First-principles data

[r2SCAN] SrLaIn₂ (space group Pmmm, #47): optical absorption per unit volume of a small spherical particle in water between 400 and 700 nm = 23 μm²/μm³, optical absorption per unit volume of a small spherical particle in water between 700 and 1350 nm = 5.6 μm²/μm³
[r2SCAN] CaAuZn₂Ga (space group Imm2, #44): optical absorption per unit volume of a small spherical particle in water between 400 and 700 nm = 23 μm²/μm³, optical absorption per unit volume of a small spherical particle in water between 700 and 1350 nm = 4.1 μm²/μm³
[r2SCAN] Co2FeGa (space group Fm-3m): optical absorption per unit volume of a small spherical particle in water between 400 and 700 nm = 13 μm²/μm³, optical absorption per unit volume of a small spherical particle in water between 700 and 1350 nm = 6.1 μm²/μm³
[r2SCAN] Y₃PtZn₃Si₂ (space group P-62m, #189): optical absorption per unit volume of a small spherical particle in water between 400 and 700 nm = 12 μm²/μm³, optical absorption per unit volume of a small spherical particle in water between 700 and 1350 nm = 5.6 μm²/μm³
[r2SCAN] SrAg₃In₃ (space group Pmmn, #59): optical absorption per unit volume of a small spherical particle in water between 400 and 700 nm = 18 μm²/μm³, optical absorption per unit volume of a small spherical particle in water between 700 and 1350 nm = 3.6 μm²/μm³
[r2SCAN] Y₃PdGa₃Si₂ (space group P-62m, #189): optical absorption per unit volume of a small spherical particle in water between 400 and 700 nm = 11 μm²/μm³, optical absorption per unit volume of a small spherical particle in water between 700 and 1350 nm = 4.6 μm²/μm³
[r2SCAN] MgPd2Sn (space group Fm-3m): optical absorption per unit volume of a small spherical particle in water between 400 and 700 nm = 30 μm²/μm³, optical absorption per unit volume of a small spherical particle in water between 700 and 1350 nm = 1.9 μm²/μm³
[r2SCAN] Fe2PtGe (space group P4/mmm): optical absorption per unit volume of a small spherical particle in water between 400 and 700 nm = 17 μm²/μm³, optical absorption per unit volume of a small spherical particle in water between 700 and 1350 nm = 5.7 μm²/μm³